Calculated properties

When ruthenium monoboride (RuB) (space group Immm) is calculated with r²SCAN, the longitudinal acoustic velocity (polycrystalline average) is 7.558 km s⁻¹, the transverse wave speed c_T in a polycrystalline solid is 4.181 km s⁻¹ and the θ_D from the mean sound velocity is 637.9 K. We ran PBEsol on Sr2Mg2Pd2SnGe3 (space group C2) and found that its longitudinal acoustic velocity (polycrystalline average) is 4.367 km s⁻¹, its transverse wave speed c_T in a polycrystalline solid is 2.419 km s⁻¹ and its θ_D from the mean sound velocity is 289.1 K. When elemental iron (Fe) (space group Fm-3m) (external pressure of 2.5 GPa) is calculated with PET-OMAD-S (machine-learned potential), the longitudinal acoustic velocity (polycrystalline average) is 7.864 km s⁻¹, the transverse wave speed c_T in a polycrystalline solid is 4.638 km s⁻¹ and the θ_D from the mean sound velocity is 715.5 K. As measured, Fe (Im-3m) at ambient pressure has a longitudinal speed of sound of 5.9 km/s (isotropic material) and a transverse speed of sound of 3220 m/s. As measured, Fe (phase not stated) at ambient pressure has a Debye temperature of 470 K (low temperature limit). When yttrium indium nitride (Y3InN) (space group Pm-3m) is calculated with MACE-MPA-0 (machine-learned potential), the longitudinal acoustic velocity (polycrystalline average) is 5.272 km s⁻¹, the transverse wave speed c_T in a polycrystalline solid is 3.163 km s⁻¹ and the θ_D from the mean sound velocity is 368.3 K. When ZrMo5 intermetallic (space group Cmmm) is calculated with PBEsol, the longitudinal acoustic velocity (polycrystalline average) is 6.119 km s⁻¹, the transverse wave speed c_T in a polycrystalline solid is 3.162 km s⁻¹ and the θ_D from the mean sound velocity is 417.6 K. When MgCdZn2Te3S (space group Cm) is calculated with PBEsol, the longitudinal acoustic velocity (polycrystalline average) is 3.785 km s⁻¹, the transverse wave speed c_T in a polycrystalline solid is 1.905 km s⁻¹ and the θ_D from the mean sound velocity is 209.2 K. We ran PBEsol on Ba3SrPt4Ni4 (space group Pmm2) and found that its longitudinal acoustic velocity (polycrystalline average) is 3.735 km s⁻¹, its transverse wave speed c_T in a polycrystalline solid is 1.855 km s⁻¹ and its θ_D from the mean sound velocity is 233.9 K. We ran PBEsol on lanthanum yttrium selenide (LaYSe3) (space group Fdd2) and found that its longitudinal acoustic velocity (polycrystalline average) is 3.645 km s⁻¹, its transverse wave speed c_T in a polycrystalline solid is 2.028 km s⁻¹ and its θ_D from the mean sound velocity is 214.3 K. We ran EAM (force field) on TiCuAl6 intermetallic (space group Fm-3m) and found that its longitudinal acoustic velocity (polycrystalline average) is 6.005 km s⁻¹, its transverse wave speed c_T in a polycrystalline solid is 3.088 km s⁻¹ and its θ_D from the mean sound velocity is 406.2 K. We ran PET-OMat-S (machine-learned potential) on vanadium zinc antimonide (V6ZnSb) (space group Pm-3) and found that its longitudinal acoustic velocity (polycrystalline average) is 4.875 km s⁻¹, its transverse wave speed c_T in a polycrystalline solid is 1.488 km s⁻¹ and its θ_D from the mean sound velocity is 207.5 K. When NiPt2Te6 (space group R-3) is calculated with PBEsol, the longitudinal acoustic velocity (polycrystalline average) is 3.434 km s⁻¹, the transverse wave speed c_T in a polycrystalline solid is 1.921 km s⁻¹ and the θ_D from the mean sound velocity is 222.4 K. When MgYPdAg (space group F-43m) is calculated with SevenNet-l3i5 (machine-learned potential), the longitudinal acoustic velocity (polycrystalline average) is 3.751 km s⁻¹, the transverse wave speed c_T in a polycrystalline solid is 1.370 km s⁻¹ and the θ_D from the mean sound velocity is 169.4 K. When strontium manganese copper oxide (Sr4MnCuO6) (space group C2/m) is calculated with PBEsol, the longitudinal acoustic velocity (polycrystalline average) is 5.415 km s⁻¹, the transverse wave speed c_T in a polycrystalline solid is 2.985 km s⁻¹ and the θ_D from the mean sound velocity is 407.6 K. When GdGa3O6 (space group R3) is calculated with r²SCAN, the longitudinal acoustic velocity (polycrystalline average) is 6.290 km s⁻¹, the transverse wave speed c_T in a polycrystalline solid is 3.212 km s⁻¹ and the θ_D from the mean sound velocity is 486.1 K. We ran PBEsol on BaPtAu4 (space group Cmmm) and found that its longitudinal acoustic velocity (polycrystalline average) is 3.456 km s⁻¹, its transverse wave speed c_T in a polycrystalline solid is 1.732 km s⁻¹ and its θ_D from the mean sound velocity is 210.2 K. When CoNi2Pd intermetallic (space group R-3m) is calculated with PBEsol, the longitudinal acoustic velocity (polycrystalline average) is 5.894 km s⁻¹, the transverse wave speed c_T in a polycrystalline solid is 3.113 km s⁻¹ and the θ_D from the mean sound velocity is 457.2 K.